Calculated properties

Crystal	Space group	Method	Result
Cu3 Ni12 V1	P4/mmm	r²SCAN	⟨V_Bader⟩(V) 8.9 Å³; ⟨V_Bader⟩(Ni) 10.9 Å³; ⟨V_Bader⟩(Cu) 10.5 Å³
AlH5C6OCl2	P-1	r2SCAN+rVV10	⟨V_Bader⟩(Al) 4.2 Å³; ⟨V_Bader⟩(H) 6.8 Å³; ⟨V_Bader⟩(C) 10.7 Å³; ⟨V_Bader⟩(O) 14.7 Å³; ⟨V_Bader⟩(Cl) 35.7 Å³
HfCoPdGa	F-43m	r²SCAN	⟨V_Bader⟩(Hf) 12.9 Å³; ⟨V_Bader⟩(Co) 14.5 Å³; ⟨V_Bader⟩(Pd) 18.8 Å³; ⟨V_Bader⟩(Ga) 14.4 Å³
Ag1 Ga3 Y2	Fmmm	r²SCAN	⟨V_Bader⟩(Y) 16.4 Å³; ⟨V_Bader⟩(Ag) 24.2 Å³; ⟨V_Bader⟩(Ga) 22.7 Å³
F1 Ge3 La5	I4/mcm	r²SCAN	⟨V_Bader⟩(La) 25.3 Å³; ⟨V_Bader⟩(Ge) 33.8 Å³; ⟨V_Bader⟩(F) 12.9 Å³
Nb1 Ru1 Te1	R-3m	r2SCAN+rVV10	⟨V_Bader⟩(Ru) 21.2 Å³; ⟨V_Bader⟩(Nb) 14.7 Å³; ⟨V_Bader⟩(Te) 32.7 Å³
Ag1 Au2 Pt1	P4/mmm	r²SCAN	⟨V_Bader⟩(Pt) 17.9 Å³; ⟨V_Bader⟩(Ag) 14.5 Å³; ⟨V_Bader⟩(Au) 17.4 Å³
C12H16ClN5O2S	P-1	r2SCAN+rVV10	⟨V_Bader⟩(C) 9.4 Å³; ⟨V_Bader⟩(H) 5.6 Å³; ⟨V_Bader⟩(O) 17.2 Å³; ⟨V_Bader⟩(N) 13.8 Å³; ⟨V_Bader⟩(S) 16.9 Å³; ⟨V_Bader⟩(Cl) 34.1 Å³
Mn1 Se5 Zn4	R3m	r²SCAN	⟨V_Bader⟩(Zn) 14.7 Å³; ⟨V_Bader⟩(Mn) 15.1 Å³; ⟨V_Bader⟩(Se) 31.5 Å³
Fe1 O5 Ti2	C2/c	r2SCAN+U	⟨V_Bader⟩(Fe) 9.4 Å³; ⟨V_Bader⟩(Ti) 7.0 Å³; ⟨V_Bader⟩(O) 12.6 Å³
Li1 O6 Rb1 V2	C2/c	r²SCAN	⟨V_Bader⟩(Rb) 25.8 Å³; ⟨V_Bader⟩(Li) 3.2 Å³; ⟨V_Bader⟩(V) 7.8 Å³; ⟨V_Bader⟩(O) 18.4 Å³
P2 Rb1 S6 Sc1	Fdd2	r2SCAN+rVV10	⟨V_Bader⟩(Rb) 27.7 Å³; ⟨V_Bader⟩(Sc) 10.3 Å³; ⟨V_Bader⟩(P) 11.4 Å³; ⟨V_Bader⟩(S) 33.5 Å³
Cl5 Li1 Na4	C2/m	r²SCAN	⟨V_Bader⟩(Na) 9.0 Å³; ⟨V_Bader⟩(Li) 4.0 Å³; ⟨V_Bader⟩(Cl) 34.0 Å³
LaAu2In	P63/mmc	r²SCAN	⟨V_Bader⟩(La) 21.7 Å³; ⟨V_Bader⟩(Au) 25.4 Å³; ⟨V_Bader⟩(In) 22.9 Å³
As5 Co1 Ti10	I422	r²SCAN	⟨V_Bader⟩(Ti) 11.6 Å³; ⟨V_Bader⟩(Co) 17.5 Å³; ⟨V_Bader⟩(As) 22.5 Å³
Cr1 Rh2 Zn1	P4/mmm	r²SCAN	⟨V_Bader⟩(Cr) 9.7 Å³; ⟨V_Bader⟩(Rh) 16.7 Å³; ⟨V_Bader⟩(Zn) 10.7 Å³
Ag1 Ga3 Ge4 Sr2	P-4m2	r²SCAN	⟨V_Bader⟩(Sr) 19.6 Å³; ⟨V_Bader⟩(Ag) 22.1 Å³; ⟨V_Bader⟩(Ga) 19.3 Å³; ⟨V_Bader⟩(Ge) 24.4 Å³
C4H10N2	P21/c	r2SCAN+rVV10	⟨V_Bader⟩(C) 7.6 Å³; ⟨V_Bader⟩(H) 6.2 Å³; ⟨V_Bader⟩(N) 12.6 Å³
tetragonal tungsten bronze Ba3ZrNb4O15	-	r²SCAN	⟨V_Bader⟩(Ba) 22.8 Å³; ⟨V_Bader⟩(Zr) 9.9 Å³; ⟨V_Bader⟩(Nb) 9.2 Å³; ⟨V_Bader⟩(O) 14.1 Å³
F6 Fr1 Ga1 Zn1	Imma	r²SCAN	⟨V_Bader⟩(Fr) 40.0 Å³; ⟨V_Bader⟩(Zn) 8.5 Å³; ⟨V_Bader⟩(Ga) 6.4 Å³; ⟨V_Bader⟩(F) 14.0 Å³
Ca4 Y1 Zn5	P4/mmm	r²SCAN	⟨V_Bader⟩(Ca) 15.4 Å³; ⟨V_Bader⟩(Y) 17.9 Å³; ⟨V_Bader⟩(Zn) 32.1 Å³
Ru5 Sc4 Zr1	P4/mmm	r²SCAN	⟨V_Bader⟩(Sc) 10.1 Å³; ⟨V_Bader⟩(Zr) 12.7 Å³; ⟨V_Bader⟩(Ru) 22.4 Å³
C14H18O2	P-1	r2SCAN+rVV10	⟨V_Bader⟩(C) 8.8 Å³; ⟨V_Bader⟩(H) 6.4 Å³; ⟨V_Bader⟩(O) 17.7 Å³
Br5 In2 Li1 Zn1	Cmc21	r2SCAN+rVV10	⟨V_Bader⟩(Li) 4.0 Å³; ⟨V_Bader⟩(Zn) 13.5 Å³; ⟨V_Bader⟩(In) 29.3 Å³; ⟨V_Bader⟩(Br) 36.5 Å³
Ga2 Mg2 Sn1	P4/mbm	r²SCAN	⟨V_Bader⟩(Mg) 6.9 Å³; ⟨V_Bader⟩(Ga) 28.4 Å³; ⟨V_Bader⟩(Sn) 31.3 Å³
Rh3 Si1 Sr2	R-3m	r²SCAN	⟨V_Bader⟩(Sr) 16.3 Å³; ⟨V_Bader⟩(Rh) 20.7 Å³; ⟨V_Bader⟩(Si) 16.4 Å³
As2 Rh1 Sc2	P63/mmc	r²SCAN	⟨V_Bader⟩(Sc) 11.1 Å³; ⟨V_Bader⟩(Rh) 18.9 Å³; ⟨V_Bader⟩(As) 25.0 Å³
Fe2Pd8Ge	C2/m	r²SCAN	⟨V_Bader⟩(Fe) 10.6 Å³; ⟨V_Bader⟩(Pd) 15.7 Å³; ⟨V_Bader⟩(Ge) 13.4 Å³
C6H4AgN3O3	P-1	r2SCAN+rVV10	⟨V_Bader⟩(Ag) 18.8 Å³; ⟨V_Bader⟩(C) 7.1 Å³; ⟨V_Bader⟩(O) 14.7 Å³; ⟨V_Bader⟩(N) 14.4 Å³; ⟨V_Bader⟩(H) 3.7 Å³
Ga5 Mg1 Zn2	Immm	r²SCAN	⟨V_Bader⟩(Mg) 9.5 Å³; ⟨V_Bader⟩(Zn) 19.1 Å³; ⟨V_Bader⟩(Ga) 19.0 Å³
Cr1 Ga1 Mg1 O4	P4122	r2SCAN+U	⟨V_Bader⟩(Mg) 4.4 Å³; ⟨V_Bader⟩(Ga) 8.8 Å³; ⟨V_Bader⟩(Cr) 7.5 Å³; ⟨V_Bader⟩(O) 12.5 Å³
Mo2 Pt2 Rh5	C2/m	r²SCAN	⟨V_Bader⟩(Mo) 12.6 Å³; ⟨V_Bader⟩(Rh) 14.4 Å³; ⟨V_Bader⟩(Pt) 16.3 Å³